{"compound": "Ga2AlB2As5", "space_group": "R3m, #160", "system": "germanium on the gallium site (site 2 of 2), 1 out of 6", "method": "DFT-PBEsol", "ΔE_sub [eV]": 1.2}
{"compound": "FePd2O6", "space_group": "P-31m, #162", "method": "PBEsol+SOC", "max. atomic spin moment m_s [Bohr magnetons]": 1.782, "largest magnitude of the atomic orbital moment μ_L [Bohr magnetons]": 0.122}
{"compound": "Co2PtNiCu4", "space_group": "P3m1, #156", "system": "(11-20) face, slab thickness = 5.1 Å", "method": "HISS", "WF [eV]": 4.4}
{"compound": "Pd3In", "space_group": "Pm-3m, #221", "system": "bismuth on the indium site, 1 out of 8", "method": "rev-vdW-DF2", "density of states N(E) averaged over approximately E_F ± 0.4 eV [states/eV per atom]": 0.709}
{"compound": "Mg2Ge", "space_group": "P-62m", "system": "(10-10) surface, 18.5 Å film", "method": "MS-B86bl", "computed VBM–CBM gap [eV]": 0.0, "expt.": "bulk Mg2Ge (cubic, Fm-3m): band gap = 0.55 eV"}
{"compound": "Rb3PtH5", "space_group": "P4/mbm, #127", "system": "neutral rubidium vacancy (8-fold site), 36-atom supercell", "method": "vdW-DF-cx", "remark": "doubtful: the moment doesn't fit the electron count, so bands are partly filled on this k-mesh", "net spin magnetization integrated over the cell [Bohr magnetons]": 0.840, "max. atomic spin moment m_s [Bohr magnetons]": 0.191}
{"compound": "Mg3ZnO4", "space_group": "P-43m, #215", "system": "copper on the zinc site, 1 out of 4", "method": "mTASK", "net spin magnetization integrated over the cell [Bohr magnetons]": 0.996, "max. atomic spin moment m_s [Bohr magnetons]": 0.665}
{"compound": "Mo2S2TeSe", "space_group": "Imm2, #44", "method": "DFT-PBEsol", "cell volume per atom [Å^3/atom]": 20}
{"compound": "In2Ga2S3Se3", "space_group": "C2, #5", "method": "vdW-DF-cx", "density of states N(E) averaged over approximately E_F ± 0.2 eV [states/eV per atom]": 0.114}
{"compound": "Ta2MnSe4", "space_group": "P-1, #2", "system": "neutral tantalum vacancy, 28-atom supercell", "method": "DFT-PBEsol", "density of states N(E) averaged over approximately E_F ± 0.4 eV [states/eV per atom]": 0.438, "net spin magnetization integrated over the cell [Bohr magnetons]": 0.043, "max. atomic spin moment m_s [Bohr magnetons]": 3.846}
{"compound": "Cs2CO3", "space_group": "P21/c, #14", "method": "hybrid DFT (HSE06)", "computed largest energy gap near the Fermi level [eV]": 5.048, "computed energy of the lowest unoccupied state relative to the highest occupied state [eV]": 5.048}
{"compound": "Y3Zn2Si4", "space_group": "C2/m, #12", "system": "(110) face, slab thickness = 11.3 Å", "method": "DFT (r2SCAN)", "average nearest-neighbor distance ⟨d_NN⟩ [angstrom]": 2.558, "extent of the slab's atomic coordinates along the surface normal [angstrom]": 10.46, "shortest interatomic contact [angstrom]": 2.328}
{"compound": "MnSn4Te2Se3", "space_group": "Cm, #8", "method": "revTPSS", "max. atomic spin moment m_s [Bohr magnetons]": 4.287}
{"compound": "Sc2CrSbO8", "space_group": "Cmmm, #65", "method": "DFT (r2SCAN)", "unit-cell parameter a [angstrom]": 6.514, "unit cell dimension b [angstrom]": 6.726, "lattice constant c [angstrom]": 6.155}
{"compound": "MgSbSe2I", "space_group": "C2/m, #12", "system": "(010) face, slab thickness = 8.1 Å", "method": "HISS+SOC", "electron affinity (EA) [eV]": 3.9}
{"compound": "Al4InP3Sb2", "space_group": "Imm2, #44", "method": "DFT (r2SCAN)", "remark": "doubtful", "m_e* [m0]": 0.37}
{"compound": "D022 VPd3", "space_group": "I4/mmm, #139", "system": "(100) face, slab thickness = 3.8 Å", "method": "v2-sregTM", "remark": "not the ground state", "net magnetic moment μ [μB per atom]": 0.4}
{"compound": "ZrBrCl", "space_group": "R3m", "system": "sheet, 1 layer", "method": "BEEF-vdW", "m_e* [m0]": 0.94}
{"compound": "SrCaMnO4", "space_group": "I4mm, #107", "system": "neutral antisite manganese on the strontium sublattice, 28-atom supercell", "method": "TM", "remark": "doubtful", "net spin magnetization integrated over the cell [Bohr magnetons]": 1, "max. atomic spin moment m_s [Bohr magnetons]": 4.412}
{"compound": "Zr8Au", "space_group": "I4/mmm", "system": "(001) surface, 6.3 Å film", "method": "DFT (r2SCAN)", "WF [eV]": 3.7}
{"compound": "PdF3", "space_group": "P321, #150", "system": "gold on the palladium site (site 1 of 2), 1 out of 9", "method": "hybrid DFT (HSE06)", "remark": "doubtful: the cell isn't fully relaxed", "density of states N(E) averaged over approximately E_F ± 0.4 eV [states/eV per atom]": 0.153}
{"compound": "IrGe", "space_group": "Pnma, #62", "system": "(100) face, slab thickness = 5.6 Å", "method": "DFT-PBEsol", "WF [eV]": 5.0}
{"compound": "C", "space_group": "P6/mmm, #191", "system": "two-dimensional crystal, 4L", "method": "rev-vdW-DF2", "cleavage energy E_cl [J/m2]": 0.3}
{"compound": "FeSi-type TcSi", "method": "DFT (LDA)", "density of states N(E) averaged over approximately E_F ± 0.4 eV [states/eV per atom]": 0.689}